Simulation summary

| formula | theory | remark | E_F − E_V at 700 K [eV] |
|---|---|---|---|
| ZnSc2O4 spinel | py-sc-fermi, on r²SCAN's energies with HSE06's band edges | or more | 1.79 |